{"formula": "reactant complex of the gas-phase reaction MoH2Cp2 + Si(NH2)3 → MoHCp2 + SiH(NH2)3", "case": "doublet; second reactant: a molecular model of a K centre, which is a threefold Si with an unpaired electron; surface modeled: silicon nitride", "xc": "ωB97X-D3(BJ)", "entropy at 298 K and 1 bar relative to the separated reactants [J/(mol K)]": -178.2, "Mo-Si distance (additional bond between the two reactants) [Å]": 2.51, "Mo-Si Mayer bond order (additional bond between the two reactants)": 0.74, "H-Si distance (additional bond between the two reactants) [Å]": 1.97, "H-Si Mayer bond order (additional bond between the two reactants)": 0.22, "total Hirshfeld charge on the first reactant's atoms [e]": 0.08}
{"formula": "Langmuir–Hinshelwood step H* + TiCl2* → TiCl* + HCl* over silicon-terminated C49-TiSi2(021) (a < c < b cell)", "xc": "harmonic transition-state theory on rev-vdW-DF2", "remark": "this method missed its lab check on barriers; only an estimate, as no saddle converged", "log10 of the forward rate constant in s⁻¹ (200 °C, per site at unit coverages)": -1.2, "log10 of the forward rate constant in s⁻¹ (300 °C, per site at unit coverages)": 1.5, "log10 of the forward rate constant in s⁻¹ (400 °C, per site at unit coverages)": 3.5, "log10 of the backward rate constant in s⁻¹ (300 °C, per site at unit coverages)": 11.9}
{"formula": "free-standing Hf0.5Zr0.5O2 slab (parent phase: monoclinic P21/c, orientation: (100), cation layers: 12)", "case": "alternating Hf/Zr atomic layers, clean surfaces", "xc": "r²SCAN+rVV10", "remark": "not checked against measurements", "surface stress along the cell's 5.21 Å edge (positive if tensile) [N/m]": 0.78, "surface stress perpendicular to the cell's 5.21 Å edge (positive if tensile) [N/m]": -0.53, "magnitude of the shear surface stress along the cell's 5.21 Å edge [N/m]": 0.01}
{"formula": "near-interfacial V_Si center in a Si4O5N2-on-Si(001) stack", "case": "Δz = 1.8 Å into Si from interface 2, site with coordination 4 (all Si)", "xc": "TASK", "remark": "one site in one model; includes a wider rearrangement of the stack; not converged with the cell's size; the same calculation in HSE06 missed its lab check", "effective correlation energy U (charge +1) [eV]": 0.69, "effective correlation energy U (charge 0) [eV]": 0.43, "effective correlation energy U (charge -1) [eV]": 0.88}
{"formula": "ferroelectric t-BaTiO3(001) (P4mm) between (001)-oriented platinum plates with no voltage across them", "case": "21 cation planes thick, ending in TiO2, fcc Pt strained to fit the film, abrupt single-domain model, planes counted from the interface that the polarization points away from", "xc": "r²SCAN+rVV10", "remark": "not checked against measurements", "out-of-plane polar cation-anion offset in cation plane 1 [Å]": 0.03, "out-of-plane polar cation-anion offset in cation plane 2 [Å]": 0.10, "out-of-plane polar cation-anion offset in cation plane 3 [Å]": 0.11, "out-of-plane polar cation-anion offset in cation plane 4 [Å]": 0.10, "out-of-plane polar cation-anion offset in cation plane 5 [Å]": 0.12, "out-of-plane polar cation-anion offset in cation plane 6 [Å]": 0.10}
{"formula": "gas-phase reaction Ir(allyl)(CO)2 → Ir(allyl)(CO) + CO", "xc": "ωB97M(2)//PBE0-D3(BJ)", "remark": "not checked against measurements", "bond dissociation enthalpy at 298 K [kJ/mol]": 247.7}
{"formula": "TaC", "sg": "#225", "case": "Si interstitial migration", "xc": "PBEsol on r²SCAN geometries", "remark": "not checked against measurements", "migration barrier (in all three dimensions) [eV]": 3.01, "solution energy at the highest saddle (against bulk Si) [eV]": 10.28}
{"formula": "amorphous HfO2 surface with an OH density of 6.7 nm⁻²", "case": "reaction O-H* + HfCp2Cl2 → O-Hf(C5H5)2Cl* + HCl (HfCp2Cl2 = dichlorobis(cyclopentadienyl)hafnium) at a full inhibitor layer of (dimethylamino)trimethylsilane (bound by SiMe3(NMe2) + H* → SiC3H9* + C2H7N; 2.5 per nm²), 1.19 nm² supercell, gas pressure 10 Pa", "xc": "transition-state theory on r²SCAN+rVV10", "remark": "not checked against measurements; one patch of a glass that a learned potential made; with estimated vibrations", "Arrhenius activation energy of the reaction from the adsorbed state (250 °C) [eV]": 1.89, "log10 of the prefactor of the reaction from the adsorbed state in s⁻¹ (250 °C)": 13.4, "log10 of the rate constant of the reaction from the adsorbed state in s⁻¹ (250 °C)": -4.8, "log10 of the reaction probability per collision (250 °C)": -19.9}
{"formula": "a-InGaZnO (In:Ga:Zn = 2:1:2)", "case": "O atom (bonded to 2 In and 2 Zn; 3.61 Å from the defect) at an O vacancy (charge 0; the missing O was bonded to 3 In; nearest metals In at 1.8 Å, In at 1.9 Å, In at 2.5 Å, In at 3.2 Å and Zn at 3.5 Å)", "xc": "DFT-r2SCAN", "remark": "not checked against measurements; a learned potential made the glass; with the core hole its sign may differ", "initial-state O 1s binding-energy shift (relative to its element's mean in the defect-free film) [eV]": -0.52, "initial-state O 1s binding-energy shift (relative to the same atom without the defect) [eV]": -0.17}
{"formula": "wz-GaN with Hf and compensating vacancies on 12.5% and 4.17% of the cation lattice sites, respectively", "case": "σ = 0, monodomain, single SQS configuration, Ga40Hf6N48", "xc": "DFT (LDA)", "remark": "not checked against measurements", "elastic constant C11 [GPa]": 305, "elastic constant C12 [GPa]": 135, "elastic constant C13 [GPa]": 106, "elastic constant C33 [GPa]": 290, "elastic constant C44 [GPa]": 82}
{"formula": "clean Co(0001) surface versus an a-SiO2 surface with 4.1 OH groups per nm²", "case": "initial uptake of MoCl5 after the inhibitor acetylacetone (enol) (100 Pa; a layer with a one-molecule gap in each cell wherever it stays), under 10 Pa of precursor", "xc": "transition-state theory on rev-vdW-DF2//r²SCAN+rVV10 (no better than guessing on published processes)", "remark": "this method missed its lab check on sticking probabilities; first steps on ideal surfaces, not a film's selectivity; one patch of a glass that a learned potential made; the slab has a lower form; this approach missed its lab check on selectivity; uptake on Co(0001) may be too high; uptake on SiO2 may be too low", "log10 of the uptake rate on Co(0001) over that on SiO2 (250 °C)": 2.0, "log10 of the uptake rate on Co(0001) over that on SiO2 (400 °C)": 2.5, "log10 of the uptake rate on Co(0001) over that on SiO2 (550 °C)": 2.8}
{"formula": "the gas-phase dissociation InCl2(NMe2)⁺ → InCl2⁺ + NMe2", "xc": "ωB97M-V//ωB97X-D3(BJ)", "remark": "not checked against measurements", "dissociation energy at 0 K [eV]": 2.46}
{"formula": "amorphous hydrogenated silicon carbide (a-SiC:H) containing 42 at.% hydrogen (Si40C44H60 model)", "case": "reaction Si-C + H2 → Si-H + H-C of one molecule with one Si-C bond, at one 1.88 Å bond picked as typical, with the attacked Si bonded to 1 H and 3 C, and the leaving C to 2 H and 2 Si at angles of 108°, 111° and 112° to the bond, at the transition state", "xc": "r²SCAN+rVV10", "remark": "the glass is a bond-switching model; other bonds change too", "imaginary wavenumber with the rest of the glass held still [cm-1]": 901, "distance from the attacked Si to the leaving C [Å]": 2.28, "distance from the attacked Si to the molecule's attacking H [Å]": 1.67, "distance from the molecule's attacking H to the transferred H [Å]": 1.20, "distance from the leaving C to the transferred H [Å]": 1.28}
{"formula": "Cl substituting for Ru at the Σ3 (111)[1-10] symmetric tilt grain boundary in CsCl-type RuAl", "case": "one solute atom per 0.62 nm²", "xc": "DFT-r2SCAN", "remark": "not checked against measurements; the fracture surfaces are metastable", "Rice-Wang change in the work of separation per solute atom (negative if embrittling) (solute at its most stable site on either fracture surface) [eV]": -5.41, "change in the work of separation per area (solute at its most stable site on either fracture surface) [J/m²]": -1.41, "free-surface segregation energy from a substitutional site in bulk RuAl (negative if bound) (solute at its most stable site on either fracture surface) [eV]": -6.30}
{"formula": "WCl5 on beta-Si3N4 (0001) having 6.0 OH/nm² plus 6.0 NH/nm²", "case": "non-dissociative adsorption, θ = 0.67 nm⁻²", "xc": "RPBE-D3//r²SCAN+rVV10", "remark": "not checked against measurements; the surface is metastable, as it has a lower form; a bond of the surface opens", "adsorption energy (negative if bound) [eV]": -1.38}
{"formula": "polar orthorhombic (Pca21) HfO2 with Sm on 18.8% of the cation sites and compensating vacancies on 4.69% of the O sites", "case": "stress-free, one quasi-random Hf26Sm6O61 cell", "xc": "DFT-r2SCAN", "remark": "not checked against measurements; the polar phase is strongly distorted", "lattice constant a [Å]": 5.256, "lattice constant b [Å]": 5.135, "lattice constant c [Å]": 5.156}
{"formula": "ZnF2(110) with one added ZnF2 unit", "case": "reaction Zn* + 2 F* + 2 SiCl4(g) → ZnCl2(g) + 2 SiFCl3(g) at the added Zn atom (originally bonded to 5 F), 1.65 nm² cell", "xc": "RPBE//r²SCAN+rVV10", "remark": "r2SCAN+rVV10 missed its lab check on which materials etch", "overall reaction energy per atom removed [eV]": -1.42}
{"formula": "ScSi", "sg": "#63", "case": "at stoichiometry", "xc": "PBEsol + transition-state theory with r²SCAN vibrations", "remark": "the same calculation in r2SCAN missed its lab check on diffusion in compounds; a lower path may exist", "Arrhenius activation energy at 300 °C of the net-transport (not tracer) diffusivity of Si (along a) [eV]": 4.57, "log10 of the net-transport (not tracer) diffusivity of Si in cm²/s at 100 °C (along a)": -61.1, "log10 of the net-transport (not tracer) diffusivity of Si in cm²/s at 300 °C (along a)": -39.5, "log10 of the net-transport (not tracer) diffusivity of Si in cm²/s at 400 °C (along a)": -33.6}
{"formula": "wurtzite AlN co-doped with Mg (16.7% of cation sites) and Si (16.7% of cation sites)", "case": "σ = 0, monodomain, single SQS configuration, Al32Mg8Si8N48", "xc": "DFT-PBEsol", "remark": "the same calculation in r2SCAN+rVV10 missed its lab check", "piezoelectric constant d33 [pm/V]": 6.5, "piezoelectric constant d31 [pm/V]": -2.7, "piezoelectric constant d15 [pm/V]": -3.3, "piezoelectric constant d33,f of a clamped film (along c) [pm/V]": 4.72}
{"formula": "Ru (0001), bare", "case": "reaction Ru(tmm)(CO)3 → Ru(tmm)(CO)2* + CO* (Ru(tmm)(CO)3 = tricarbonyl(trimethylenemethane)ruthenium) at a full inhibitor layer of butanal (bound by butanal → C4H7O* + ½ H2; 3.8 per nm²), 1.57 nm² supercell, gas pressure 10 Pa", "xc": "transition-state theory on rev-vdW-DF2//r²SCAN+rVV10", "remark": "not checked against measurements; from a constrained structure, not a true saddle; the inhibitors move aside, over an unknown barrier; the top may be a constrained point on the way into the layer; with estimated vibrations", "log10 of the rate constant of the reaction from the adsorbed state in s⁻¹ (250 °C)": -7.0}
{"formula": "bare (110)-oriented molybdenum surface", "case": "surface Mo atom (bonded to 10 Mo, and to Mo and Cl of the adsorbate; level with the adsorbate-free surface's top heavy atom; one of 3 alike) beside the adsorbed product of the step MoCl4* → MoCl3* + Cl* (earlier: MoCl5 dissociates at its bond to Cl), θ = 0.89 nm⁻²", "xc": "RPBE ΔSCF on r²SCAN+rVV10 geometries", "remark": "its lab check passed, but had no case like this; the product may have lower forms", "core-level Mo 3d5/2 binding energy (from the Fermi level, calibrated to one measured line) [eV]": 227.76, "core-level Mo 3d5/2 binding-energy shift (relative to the substrate's own line) [eV]": -0.14}
{"formula": "amorphous Al2O3 surface with an OH density of 7.2 nm⁻²", "case": "reaction O-H* + AlMe2(OiPr) → O-AlMe2* + iPrOH (AlMe2(OiPr) = isopropoxodimethylaluminium) at a full inhibitor layer of acetylacetone (enol) (bound by Hacac + OH* → C5H7O2* + H2O; 3.6 per nm²), lateral cell area: 1.11 nm²", "xc": "r²SCAN+rVV10", "remark": "not checked against measurements; one patch of a glass that a learned potential made; the slab has a lower form", "transition-state energy (relative to the separated reactants) [eV]": 0.60, "activation barrier (from the adsorbed state) [eV]": 2.22, "shift of the transition-state energy by the inhibitor (inhibited less uninhibited surface, each at its best site) [eV]": 3.01, "reaction energy (from the separated reactants to the adsorbed products) [eV]": -0.55, "reaction energy (from the separated reactants to the separated products) [eV]": -0.92}
{"formula": "the Σ37 (743)[-111] symmetric tilt grain boundary in bcc Nb", "xc": "DFT-r2SCAN", "remark": "this method missed its lab check; may depend on the cell's size", "grain boundary energy [J/m²]": 0.687, "excess volume per area [Å]": 0.08}
{"formula": "the gas-phase addition MoO2Br2 + Si2H6 → MoO(SiH3O)(SiH3)Br2", "xc": "ωB97X-D3(BJ)", "activation entropy at 298 K and 1 bar (from separated reactants, singlet path) [J/(mol K)]": -181.3, "zero-point contribution to the activation enthalpy (from separated reactants, singlet path) [kJ/mol]": 7.7}